rVV10 gives LiTlZnSe2 in P3m1 an elastic constant C13 of 23.55 GPa, an elastic constant C33 of 56.10 GPa, an elastic constant C44 of 20.61 GPa and a ν_H of 0.285. optB88-vdW predicts that rhombohedral TlCaSCl in R3m, #160 has an elastic constant C13 of 15.30 GPa, an elastic constant C33 of 37.08 GPa, an elastic constant C44 of 9.62 GPa and a ν_H of 0.289.